First-principles data

WC run on Cd2HgZnS4 [Pm], Pm order with 46% unlike pairs finished: energy difference ΔE with respect to the Pm arrangement having 62% dissimilar-atom pairs = -0.382 meV per atom
PBEsol run on monoclinic SSe2TeZn4 [Pm, #6], Pm ordered phase, 46% dissimilar pairs finished: energy difference ΔE with respect to the Pm arrangement having 62% dissimilar-atom pairs = -4.177 meV per atom
PBEsol run on triclinic Al3CNP2Si [P1, #1] finished: energy difference ΔE with respect to the Pm arrangement having 62% dissimilar-atom pairs = 118.5 meV per atom